A (11-20) slab of CoCu (P-6m2) (film 3.7 angstroms in thickness) was studied in PBEsol, where its electronic DOS in a window of about ±0.2 eV centered on the Fermi energy equals 1.077 states/eV per atom and its highest spin moment of any atom equals 1.872 μ_B. The (010) surface of Ni3Sn3Bi (Cm) (6.1 Å film) was studied in r²SCAN+rVV10, where its electronic DOS in a window of about ±0.2 eV centered on the Fermi energy equals 0.600 states/eV per atom. A (100) slab of RhGe (Pnma) (film 11.3 angstroms in thickness) was studied in optB88-vdW, where its electronic DOS in a window of about ±0.2 eV centered on the Fermi energy equals 0.592 states/eV per atom. YCu2Er (Fm-3m) was studied in PBEsol+U, where its electronic DOS in a window of about ±0.2 eV centered on the Fermi energy equals 0.569 states/eV per atom, its mean carrier speed at the Fermi energy equals 4.308 10⁵ m/s, its spin polarization ratio near the Fermi energy equals -4.67 % and its highest spin moment of any atom equals 2.972 μ_B. A (11-20) slab of hcp Fe (film 3.6 angstroms in thickness) was studied in PBE (remark: doubtful), where its electronic DOS in a window of about ±0.2 eV centered on the Fermi energy equals 1.938 states/eV per atom. Within r²SCAN+rVV10, a (11-20) slab of CoNiSi4 (R-3m) (film 7.5 angstroms in thickness) (remark: doubtful) is found to have an electronic DOS in a window of about ±0.2 eV centered on the Fermi energy of 0.367 states/eV per atom. Within PBE, a film with its surfaces parallel to the (10-10) planes of TaN (thickness of about 8 Å, with substitution of the outermost Ta by V) is found to have an electronic DOS in a window of about ±0.2 eV centered on the Fermi energy of 0.449 states/eV per atom, a spin polarization ratio near the Fermi energy of 19.02 % and a highest spin moment of any atom of 1.247 μ_B. CaMgSi (P-6m2) was studied in PBEsol, where its electronic DOS in a window of about ±0.2 eV centered on the Fermi energy equals 0.487 states/eV per atom and its mean carrier speed at the Fermi energy equals 5.847 10⁵ m/s. A film with its surfaces parallel to the (101) planes of MoNi (~11 Å thick ({111} of the parent cubic lattice), outermost Ni replaced by Ag) was studied in PBEsol, where its electronic DOS in a window of about ±0.2 eV centered on the Fermi energy equals 1.115 states/eV per atom. Within r²SCAN+D4, B2 MgAu (Pm-3m) is found to have an electronic DOS in a window of about ±0.2 eV centered on the Fermi energy of 0.274 states/eV per atom and a mean carrier speed at the Fermi energy of 14.01 10⁵ m/s. The (0001) surface of RuIr2 (P-3m1) (6.7 Å film) was studied in PBEsol, where its electronic DOS in a window of about ±0.2 eV centered on the Fermi energy equals 1.311 states/eV per atom. The (11-20) surface of hcp Re (P63/mmc) (6.9 Å film) was studied in PBEsol, where its electronic DOS in a window of about ±0.2 eV centered on the Fermi energy equals 0.996 states/eV per atom. Within r²SCAN, a (111) slab of Cu3Au-type La3In (film 5.9 angstroms in thickness) is found to have an electronic DOS in a window of about ±0.2 eV centered on the Fermi energy of 1.259 states/eV per atom. Within PBEsol, a (001) slab of CrB-type NbB (film 4.7 angstroms in thickness) is found to have an electronic DOS in a window of about ±0.2 eV centered on the Fermi energy of 0.380 states/eV per atom. A (110) slab of Ta2V (I4/mmm) (film 9.0 angstroms in thickness) was studied in PBE, where its electronic DOS in a window of about ±0.2 eV centered on the Fermi energy equals 1.422 states/eV per atom. Co3Pd (Imm2) was studied in PBEsol, where its electronic DOS in a window of about ±0.2 eV centered on the Fermi energy equals 0.895 states/eV per atom, its mean carrier speed at the Fermi energy equals 3.381 10⁵ m/s, its spin polarization ratio near the Fermi energy equals -68.95 % and its highest spin moment of any atom equals 1.845 μ_B.